| Compound | Space group | Case | Method | Remark | ⁶⁹Ga isotropic hyperfine coupling [MHz] | ⁶⁹Ga anisotropic hyperfine parameter b (A∥ = a + 2b) [MHz] |
|---|---|---|---|---|---|---|
| wurtzite GaN | P63mc | As on N's site next to Cd on Ga's site, charge 0, spin 1/2, about Cs symmetry, nucleus: Ga with 3 N at 1.92 to 1.94 Å and 1 As at 2.28 Å, 2.28 Å from the atom with the most spin | hybrid DFT (HSE06) | the isotropic part lacks core polarization | -46.0 | 2.40 |
| β-gallium oxide | - | Au atom occupying a Ga lattice site, charge +1, spin 1/2, on the Ga site with 6 O at a mean 2.00 Å, about C1 symmetry, nucleus: Ga with 6 O at 1.91 to 2.19 Å, 3.17 Å from the atom with the most spin | DD-PBE0 on HSE06 geometries | the isotropic part lacks core polarization | -21.7 | 0.27 |